DFT results

At the LAK on r2SCAN geometries level, an O atom (bonded to 2 Ga and 2 Zn; 2.82 Å from the defect) at interstitial H (charge -1; as a hydroxyl; nearest metals Ga at 2.4 Å, Ga at 2.5 Å, Zn at 2.5 Å, Zn at 2.7 Å and In at 2.9 Å) in amorphous InGaZnO4 of low density (5.53 g/cm³) (remark: such values missed their lab check; a learned potential made the glass; metals trap two of the electrons, and in HSE06 such forms are almost never as stable as charge +1; includes a lasting rearrangement of the glass; the sign means little, as η is near 1) shows a ¹⁷O quadrupole coupling constant (C_Q) of -2.20 MHz.